crystal  system  theory  remark  result
alpha-cristobalite SiO₂ (101) surface carrying 4.9 × 10¹⁴ single silanols/cm²  band of the Si-O stretch of OH bonded to Si (mixed with the motion of the slab's own bonds; bend of OH bonded to Si; one mode per cell) at the reacting site before the step O-HfCl3* + NH3 → O-HfCl2(NH2)* + HCl (earlier: HfCl4 binds at O-H and loses Cl as HCl), lateral cell size 1.6 nm²  r2SCAN+rVV10  -  mean length of the stretching bonds 1.619 Å; Cartesian force constant between the bond's two atoms (along the bond) 27.7 eV/Å²; share of the named motion in the band 47 %
Si(111), with one H on each top Si atom  band of the symmetric Mo-O stretch of O bonded to Mo (one mode per cell) at the reacting site after the step Si-H* + MoO2Cl2 → Si-MoO2Cl* + HCl, 1.2 nm² cell  r2SCAN+rVV10  the product may have lower forms  mean length of the stretching bonds 1.687 Å; Cartesian force constant between the bond's two atoms (along the bond) 48.7 eV/Å²